Simulation summary

1. TiMo2TaSe8 (titanium molybdenum tantalum selenide) (Pmm2, #25), Bi on the Mo site (site 2 of 2), 1 out of 8: r2SCAN (remark: doubtful: it includes the strain energy of another functional's geometry) substitutional energy 2.81 eV